Simulation summary

Pt$_4$ZnAl$_3$ (space group I4/mmm, #139) by r2SCAN meta-GGA -> average atomic basin volume of platinum from Bader analysis 22.1 Å³, average atomic basin volume of zinc from Bader analysis 10.7 Å³, average atomic basin volume of aluminum from Bader analysis 5.1 Å³
Zr2CoH5 (space group P4/ncc) by r2SCAN meta-GGA -> net spin moment 0.16 μ_B/atom